- a-In–Ga–Zn–O with cation ratio In:Ga:Zn = 3:2:1, O atom (bonded to 3 In and 1 Ga at 1.83 to 2.29 Å), quenched, defect-free, sample ID 3: HSE06 on r²SCAN geometries (remark: such values missed their lab check; a learned potential made the glass) nuclear quadrupole coupling constant C_Q of ¹⁷O -3.43 MHz
- 2H-WSe2, Nb substitutional on W adjacent to a Se vacancy defect, 2H polytype, at the measured lattice, charge -1, atom: Se with 2 W at 2.50 Å and 1 Nb at 2.54 Å, 2.5 Å from the defect: DFT-r2SCAN ground-state Bader charge of Se -0.61 e, shift in the QTAIM atomic charge of Se from its value in the defect-free crystal -0.07 e
- gas-phase reaction Hf(CH3O)3(OH) + H2O → Hf(CH3O)2(OH)2 + CH3OH: r²SCAN-D4//ωB97X-D3(BJ) (remark: the same calculation in ωB97M-V missed its lab check on transition metals' reaction enthalpies) reaction enthalpy ΔHr (298 K) 9.4 kJ mol⁻¹
- ZrHfO4 in Pc, Sb substitutional on Hf, net magnetization 1 μB (q = -4), 0 μB (q = -5): DD-r²SCAN + one-dimensional multiphonon theory with HSE06 coupling (remark: one charge is never the lowest (negative U); the same atoms are lower as another defect; an unsure charge correction; the carrier changes its orbital on the way; the repulsion is overstated; such values missed their lab check badly, and real capture can be far faster) electron capture cross section by direct multiphonon emission at 300 K for the defect in charge state -4 1.1e-20 cm²
- an extra Ni atom in silicon-rich hydrogenated amorphous silicon nitride (SiN:H) with 13% H, charge 0, mean over cells: DFT-r2SCAN (remark: not checked against measurements; the glass is a bond-switching model) ΔE‡ for 10 Å migration from the lowest-energy site 2.14 eV
- amorphous Ga-Zn oxide (Ga:Zn = 5:1), Ga atom (neighbours O at 1.85, 1.88 and 1.89 Å; H at 1.56 Å; nearest metal Ga at 2.92 Å; 1.56 Å from the defect) at interstitial H (charge -1; as H on metal; nearest metals Ga at 1.6 Å, Ga at 2.6 Å, Ga at 2.7 Å, Ga at 2.8 Å and Zn at 2.9 Å): DFT-r2SCAN (remark: not checked against measurements; a learned potential made the glass; usually not the lowest form at this charge; without the cell's charged background, about 0.2 eV higher per unit of positive charge; with the core hole its sign may differ) initial-state Ga 1s core-level shift (CLS) from the mean Ga binding energy in the defect-free film 0.29 eV, ΔEB(Ga 1s, initial state) with respect to the same site in the defect-free cell 0.28 eV
- hydroxylated α-cristobalite SiO2(101) (single silanols, 4.9 OH/nm²), reaction O-H* + BF3 → O-BF2* + HF (first ligand exchange), 1.63 nm² supercell: r²SCAN+rVV10 energy of the slab's highest occupied state with respect to vacuum prior to reaction -8.31 eV, slab ε_LUMO referenced to the vacuum level (before reaction) -1.60 eV, change in outward electric dipole moment per cell on forming the activated complex from the unreacted surface -0.40 e Å
- A-type La2O3, Hf substitutional on La adjacent to a N substitutional on O, charge +3, at a 4-fold site of O, C1 symmetry, local vibrational mode: the only one found about its light atoms, mainly a stretch of O-N: HSE06 at r²SCAN's lattice (remark: its lab check passed, but had no case like this) harmonic frequency ω 1138 1/cm
- SiHCl3* → SiHCl2* + Cl* on Ni/Si-terminated NiSi(111) with 1.9 EtCp/nm² preadsorbed, surface cell area 1.54 nm²: optB88-vdW//rev-vdW-DF2 (remark: the same calculation in rev-vdW-DF2 missed its lab check on clean surfaces' barriers; the layer rearranges into a higher form than its reference, and a lower one may exist) ETS − EIS, with the adsorbed reactant as initial state 1.09 eV, reverse Ea relative to isolated adsorbed products 2.58 eV, ETS − E(gas-phase reactant) 0.40 eV
- ZrC in Fm-3m, interstitial Na (Na_i) diffusion: PBEsol on r²SCAN geometries (remark: not checked against measurements) Em (3D) 1.74 eV, highest saddle-point energy along the Na diffusion path relative to bulk Na 9.18 eV
- bare bixbyite In2O3(111), surface In atom (bonded to 5 O, and to Cl of the adsorbate; 0.8 Å below the adsorbate-free surface's top heavy atom; one of 2 alike) beside reacted SiCl4 (split into Cl3Si (on O) and Cl (on In)), coverage 0.56 per nm²: r²SCAN ΔSCF on r²SCAN+rVV10 geometries (remark: its lab check passed, but had no case like this; its calibration, in a metal, may not carry over; other products may be lower) In 3d5/2 core ionization energy (relative to the vacuum level of the surface with no adsorbate, calibrated using one experimental peak) 449.34 eV
- gas-phase oxidative addition RhCp(CO) + PH3 → RhH(PH2)Cp(CO): ωB97X-D3(BJ) molar reaction entropy ΔrS at T = 298 K and p = 1 bar -160.1 J/(mol K), zero-point vibrational energy contribution to the heat of reaction 12.1 kJ mol⁻¹
- a-InGaZnO4 obtained at a quenching rate of 270 K ps⁻¹, Zn atom (bonded to 4 O; to 3 O without the defect; 3.43 Å from the defect) at an O vacancy with one H 4.0 Å away (charge -1; as H on metal; the missing O was bonded to 2 In and 1 Ga; the metals nearest to the vacant site are Zn at 1.7 Å, In at 2.0 Å, In at 2.5 Å, Zn at 3.0 Å and Ga at 3.5 Å): LAK on r²SCAN geometries (remark: such values missed their lab check; a learned potential made the glass; it may ionize in a larger cell; metals trap two of the electrons, and in HSE06 such forms are almost never as stable as charge +1) ⁶⁷Zn quadrupolar coupling constant C_Q -24.4 MHz
- the third transition state in the aqueous cleavage of the Si-O bond of Si(OH)3-OSi(OSiH3)3 (a cluster model of SiO2) by water, 3 further explicit waters, in pure water, associative path; at this point: H transfer: ωB97M-V/SMD//B3LYP-D4 Si(central)–O(leaving) Wiberg index 0.40, IAO charge on the central Si atom 1.87 e, IAO charge q(O) of the leaving atom -0.90 e
- Rh_i in amorphous Sc2O3, εF = Eg/2, referenced to the VBM: DD-PBE0 on r²SCAN geometries (remark: not checked against measurements; a learned potential made the glass) energetically favoured charge state 1 e
- the reaction Ru(dmbd)(CO)3* → Ru(CH3C(CH2)C(CH2)CH2)(CO)3* + H* on Ru(10-15) precovered with 11.8 H per nm², 1.69 nm² cell, dmbd: 2,3-dimethylbutadiene: rev-vdW-DF2 (remark: this method missed its lab check on clean surfaces' barriers) ETS − E(gas-phase reactant) -1.28 eV